| compound | symmetry | theory | result |
|---|---|---|---|
| La₄PdAg₃ | #123 | PBEsol | mean atomic volume 25.7 Å³ per atom |
| Sc4CoNi3 | P4/mmm | r2SCAN | density of states N(E) averaged over approximately E_F ± 0.4 eV 0.581 states/eV per atom; spin polarisation near the Fermi level 2.92 %; highest spin moment of any atom 1.311 Bohr magnetons |